Ru8Si (I4/mmm), -1.2% uniaxial strain parallel to [110] / HSE06 / DOS within ~0.2 eV of EF: 0.618 states/eV per atom / strain-induced change in total energy: 2.231 meV atom⁻¹ / σ (uniaxial, tension positive): -4.505 GPa
InTe (Fm-3m) / MACE-MPA-0 (machine-learned potential) / polycrystalline shear modulus in the Voigt-Reuss-Hill approximation: 14.99 GPa / VRH Young's modulus: 39.46 GPa / elastic modulus C11: 66.46 GPa / elastic modulus C12: 20.54 GPa / elastic modulus C44: 11.19 GPa / VRH Poisson's ratio: 0.317